Task: estimate the HSE result for RaHfN<sub>2</sub> in No. 129.
Answer: calculated band gap 2.0 eV